crystal  system  functional  remark  E(Al in the given layer) − E(Al at the film center) [eV per Al]
slab model of the tetragonal HfO2 (101) surface (P42/nmc, free-standing, 6 cation layers)  indexed on a 3.6 × 3.6 × 5.2 Å cell, with 2 H2O taken up on each face, doped with 2 Al for Hf and 1 O vacancy per 45 Å² cell, dopants in the outermost cation layer at the face with the lower vacuum level before doping  r2SCAN+rVV10  this method missed its lab check; includes the doped film's leaving its phase  -0.555
vacuum-separated ZrO2 (001) slab containing 6 cation planes and constructed from the antipolar orthorhombic structure (space group Pbca)  bare surfaces, (hkl) referred to 10.1 × 5.3 × 5.1 Å, 1 Al-for-Zr substitution and 1 H interstitial per 53 Å² cell, dopants in the second cation layer  PBEsol on r2SCAN+rVV10 geometries  the same calculation in r2SCAN+rVV10 missed its lab check; includes a lasting rearrangement of the host; includes a lasting rearrangement of the host with the dopants in the middle; includes a rearrangement of a face with the dopants in the middle  -1.050